* trigonal Si₇Sn (P3m1), +3.6% biaxial strain in the (0001) plane, other dimensions held: DFT-r2SCAN mean density of states in a window of roughly ±0.2 eV centred on EF 0.032 states/eV per atom, strain energy Es 35.06 meV per atom, mean biaxial stress (tension positive) 6.637 GPa